Computed values

At the PBEsol level, Mn5CoZn4 (P4/mmm) shows a density of states within about 0.2 eV of the Fermi level of 0.447 states/eV per atom, a spin polarisation near the Fermi level of -27.60 %, a shear modulus (Hill average) of 69.41 GPa, a Young's modulus (Hill average) of 180.0 GPa, an elastic constant C11 of 196.2 GPa and an elastic constant C12 of 124.5 GPa.
At the AM05 level, TiMnFe₄ (F-43m, cubic) (+1.12% shear strain between [001] and [110]) shows a density of states within about 0.2 eV of the Fermi level of 0.860 states/eV per atom, a spin polarisation near the Fermi level of 17.73 % and a largest spin moment on one atom of 3.176 μB.
According to r²SCAN, WCoRu₃ (Cm, monoclinic) (+1% uniaxial strain along [001], other dimensions held) has a density of states within about 0.2 eV of the Fermi level of 0.951 states/eV per atom, an energy relative to the unstrained cell of 1.885 meV/atom and a uniaxial stress, positive in tension of 4.728 GPa.
According to r²SCAN, CaMg₂Ir (Cmcm, orthorhombic) (+1% biaxial strain in the (001) plane, other dimensions held) has a density of states within about 0.2 eV of the Fermi level of 0.392 states/eV per atom, an energy relative to the unstrained cell of 1.627 meV/atom and a mean in-plane stress, positive in tension of 1.206 GPa.
According to SG4, TiMo₈ (I4/mmm, tetragonal) has a density of states within about 0.2 eV of the Fermi level of 0.527 states/eV per atom.
At the r²SCAN level, GeSb₂Te₄ (GST124) (R-3m, rhombohedral) (+3% biaxial strain in the (0001) plane) shows a density of states within about 0.2 eV of the Fermi level of 0.450 states/eV per atom and a mean in-plane stress, positive in tension of 1.434 GPa.
At the r²SCAN level, Ti₂Fe₂RhNiAl₂ (P-4m2, tetragonal) (remark: doubtful) shows a density of states within about 0.2 eV of the Fermi level of 0.430 states/eV per atom.
According to SCAN, TaZr₃Co₄ (Pmmm, orthorhombic) has a density of states within about 0.2 eV of the Fermi level of 0.640 states/eV per atom, a spin polarisation near the Fermi level of 54.98 % and a largest spin moment on one atom of 1.532 μB.
At the SCAN level, CeCu₂Si₂ (I4/mmm, tetragonal) (at 12 GPa) shows a density of states within about 0.2 eV of the Fermi level of 0.697 states/eV per atom.
According to PBEsol, BaAl₂SnO₆ (P4/mmm, tetragonal) (at 12 GPa) has a density of states within about 0.2 eV of the Fermi level of 0.151 states/eV per atom.
According to r²SCAN, TlKIn₂O₂ (Cm, monoclinic) (at 8 GPa) has a density of states within about 0.2 eV of the Fermi level of 0.087 states/eV per atom.
According to LDA, AlB₂N₂Sb (P3m1, trigonal) has a density of states within about 0.2 eV of the Fermi level of 0.146 states/eV per atom.
At the r²SCAN level, Sc₄RuPd₂Zn (R-3m, rhombohedral) shows a density of states within about 0.2 eV of the Fermi level of 0.532 states/eV per atom, a shear modulus (Hill average) of 47.94 GPa, a Young's modulus (Hill average) of 126.2 GPa, an elastic constant C11 of 178.5 GPa, an elastic constant C12 of 88.31 GPa and an elastic constant C13 of 79.97 GPa.
According to HSE06, VPd2 (Immm) (+1% biaxial strain in the (010) plane) has a density of states within about 0.2 eV of the Fermi level of 0.650 states/eV per atom, a mean Fermi velocity of 5.190 10⁵ m/s, an energy relative to the unstrained cell of 1.287 meV/atom and a mean in-plane stress, positive in tension of 1.538 GPa.
At the PBEsol+D3(BJ) level, SnHgZnTe₃ (I4mm, tetragonal) (at 1 GPa) shows a density of states within about 0.2 eV of the Fermi level of 0.382 states/eV per atom.
According to r²SCAN, TiPbSe (P4/nmm, tetragonal) has a density of states within about 0.2 eV of the Fermi level of 0.592 states/eV per atom.